Task: estimate the r2SCAN+rVV10 result for an orthorhombic (Pca2_1) Hf0.5Zr0.5O2(001) ferroelectric capacitor with O-terminated IrO2(100) electrodes at zero bias (8 cation planes thick, ordered alloy, rutile IrO2 strained to fit the film, abrupt single-domain model, polarization counted from cubic fluorite, with 1 O removed for each outermost cation at its top interface, polarized away from the top interface, at the interface that the polarization points away from) (remark: not checked against measurements; an electrode reconstructed).
Answer: areal density of Zr(film)–Ir(electrode) contacts 7.6 per nm², shortest Zr(film)–Ir(electrode) distance 2.70 Å, mean contact distance between the film's zirconium and the electrode's iridium atoms 3.14 Å, areal density of Hf(film)–Ir(electrode) contacts 6.3 per nm², shortest Hf(film)–Ir(electrode) distance 2.74 Å and mean contact distance between the film's hafnium and the electrode's iridium atoms 3.06 Å